Simulation summary

formation of adsorbed 1,5-cyclooctadiene and O* from cyclo[CH(O)CH₂CH₂CHCHCH₂CH₂CH]* on Rh(100), cod: 1,5-cyclooctadiene
functional: harmonic transition-state theory on rev-vdW-DF2
remark: this method missed its lab check on barriers
log10 of the forward rate constant in s⁻¹ (200 °C): 4.8
log10 of the forward rate constant in s⁻¹ (300 °C): 6.4
log10 of the forward rate constant in s⁻¹ (400 °C): 7.5
log10 of the backward rate constant in s⁻¹ (300 °C, per site at unit coverages): 1.7